At the PET-OMAD-S (machine-learned potential) level, CuInSn [I-4m2] shows an energy relative to the P42/mmc order of -2.158 meV/atom.